Simulation summary

Si(100)-(2×1), with one Cl on each dimer atom, Cl atom (in Cl2S, which has no bond to the surface; bonded to S; one of 2 alike) of reacted SOCl2 (split into Cl2S (with no bond to the surface) and O (on Si)), coverage 0.85 per nm² by r²SCAN ΔSCF on r²SCAN+rVV10 geometries (remark: not checked against measurements; other products may be lower) → initial-state term of ΔE_B(Cl 2p3/2) relative to Cl attached to S in SOCl2 gas 0.05 eV